| Formula | Space group | Case | Method | Result |
|---|---|---|---|---|
| TiV2Si2C5 | P3m1 | - | RPA@r2SCAN | formation energy from the elements -0.02 eV per atom |
| beta-Sn | I41/amd | +1% uniaxial strain along [001], other dimensions held | r2SCAN | density of states within about 0.2 eV of the Fermi energy 0.448 states/eV per atom; average v_F 13.03 10⁵ m/s; total energy per atom referenced to zero strain 0.559 meV/atom; tension-positive uniaxial stress 0.829 GPa |
| Mg3BN3 (magnesium boron nitride) | P63/mmc | - | PET-OMat-S (machine-learned potential) | ΔE relative to P4/mmm -53.49 meV/atom |
| CeSnO4 | P4/mmm | - | optPBE-vdW | ΔH_mix relative to CeO2 (Fm-3m) and SnO2 (Fm-3m) 114.0 meV/atom |
| Mo4ZnC2P | P-6m2 | - | r2SCAN | V/N 13.0 Å³ per atom |
| Li2CaSiSe4 | I-4 | - | PET-MAD-S 1.6 (machine-learned potential) | formation energy from the elements -1.26 eV per atom |
| RbRhTe2 | R-3m | - | PBEsol | min. optical phonon freq. at Γ (imag. as negative) 63.04 cm⁻¹ |
| ordered In0.5Al0.5Se | I4/mcm | - | HSE06 | V/N 25.8 Å³ per atom |
| Ga4Al3P3Sb4 | R3m | - | SevenNet-l3i5 (machine-learned potential) | G_VRH 26.09 GPa; aggregate Young's modulus Y (VRH) 67.39 GPa; C11 89.60 GPa; C12 35.18 GPa; C13 34.63 GPa; C33 97.41 GPa |
| Sn3SSe5 | R3 | - | AK13 | orientationally averaged electronic relative permittivity ε_r,∞ 7.223; static refractive index n(0) averaged over directions 2.688 |
| CaSnO3 | R-3 | +2% biaxial strain in the (0001) plane | r2SCAN+D3(BJ)-ATM | orientationally averaged electronic relative permittivity ε_r,∞ 3.647; static refractive index n(0) averaged over directions 1.910; n_e − n_o -0.110 |
| SnGeO4 | P2/c | - | r2SCAN+D3(BJ)-ATM | V/N 10.4 Å³ per atom |